First-principles data

compound & space group & theory & result \\
\hline
C6H2O2N2Cl2 & P-1, triclinic & r2SCAN+rVV10 & bulk modulus 14 GPa \\
La2MgRh3As4 & P-4m2, tetragonal & r²SCAN & nearest neighbours (Rh–As) 2.46 Å; nearest neighbours (Mg–As) 2.64 Å; nearest neighbours (La–As) 3.26 Å \\
ordered Ba1.5Ca0.5SiO4 & P-3m1, trigonal & r²SCAN & mean Bader charge (Ba) 1.60 e; mean Bader charge (Ca) 1.59 e; mean Bader charge (Si) 3.29 e; mean Bader charge (O) -1.62 e \\
K4Ti2(O2)2F8·H2O & C2/c, monoclinic & HSE & computed band gap 4.67 eV \\
IrPdSn2 & Pmc2_1, orthorhombic & r²SCAN & mean Bader charge (Ir) -0.94 e; mean Bader charge (Pd) -0.58 e; mean Bader charge (Sn) 0.76 e \\
Cs2NpI2Br4 & I4/mmm, tetragonal & r2SCAN+rVV10 & energy above hull 6 meV/atom; cohesive energy 3.49 eV/atom; density 4.97 g/cm³ \\
EuMgCdAs2 & P3m1, trigonal & r²SCAN & quadrupole coupling size (Mg) 0.765 MHz; highest NQR line (Mg) 0.229 MHz; field gradient Vzz (Cd) 0.72 ×10²¹ V/m²; field gradient's asymmetry (Cd) 0.00 \\
VBr2 & R-3m, rhombohedral & r2SCAN+U+rVV10 & electron mass (in the ab plane) 2.4 m_e; electron mass (along c) 2.9 m_e \\
MnPt2Al4 & R-3m, rhombohedral & r²SCAN & computed band gap 0.00 eV \\
antiperovskite Mg3AsN & Pm-3m, cubic & r²SCAN & electron density of states mass 0.77 m_e; effective density of conduction states at 300 K 1.7e+19 per cm³; distance to the next conduction band 0.00 eV; hole mass 0.60 m_e; hole density of states mass 1.3 m_e; effective density of valence states at 300 K 3.6e+19 per cm³ \\
ZrTi2NbN4 & P2/m, monoclinic & r²SCAN & colour CIELAB (L*) 92; colour CIELAB (a*) -4; colour CIELAB (b*) 24; colour CIELAB (C*) 24 \\
Rb2PtI2Br4 & I4/mmm & r2SCAN+rVV10 & nearest neighbours (Pt–Br) 2.49 Å; nearest neighbours (Pt–I) 2.67 Å; nearest neighbours (Rb–Br) 3.76 Å \\